[BEEF-vdW] ZrIr2Zn in P4/mmm: electronic DOS in a window of about ±0.2 eV centered on the Fermi energy = 0.240 states/eV per atom, Fermi velocity averaged over the Fermi surface = 5.470 10⁵ m/s
[DFT-HSE06] orthorhombic Ca6Ni2PdIn3 in Cmmm: electronic DOS in a window of about ±0.4 eV centered on the Fermi energy = 0.462 states/eV per atom, max. Γ phonon freq. (computed cell) = 207.8 cm⁻¹, mixing enthalpy with respect to P4/mmm Ca2PdIn and P4/mmm Ca2NiIn = 2.359 meV per atom
[DFT-r2SCAN] rhombohedral PbB2HfSe6 in R-3: conduction-band effective mass = 0.39 m_e
[PET-OMat-S (machine-learned potential)] trigonal In2AlNSb2 in P3m1: min. optical phonon freq. at Γ (imag. as negative) = 25.84 cm⁻¹
[SevenNet-l3i5 (machine-learned potential)] tetragonal NbMoN in P4/nmm: min. optical phonon freq. at Γ (imag. as negative) = 101.2 cm⁻¹
[DFT-PBEsol] rhombohedral BaSrLaTaO6 in R3: conduction-band effective mass = 0.82 m_e
[PET-MAD-S 1.6 (machine-learned potential)] tetragonal Zn4S3Se in I4/mmm (remark: without LO-TO splitting): highest Γ-point phonon frequency = 290 cm⁻¹
[DFT (LDA)] hexagonal LuSH in P-6m2: theoretical direct band gap = 1.618 eV